At the r²SCAN level, the Al-H pair (Al on Mo's site and interstitial H) in Mo (space group Im-3m) (108-site supercell, 3.62 Å apart, sharing 1 host neighbour, H beside 4 Mo) shows a shortest hydrogen-molybdenum distance of 1.83 angstrom.